{"compound": "CaPdSn3", "space_group": "I4mm, #107", "system": "nonmagnetic calculation", "method": "r2SCAN meta-GGA", "formation energy [eV per atom]": -0.49}